Simulation summary

optB88-vdW//rev-vdW-DF2 gives CHC* dissociation into CH* and C* on Ru(10-15) (remark: not checked against measurements) an energy change of the surface reaction, each species adsorbed on its own of 0.26 eV.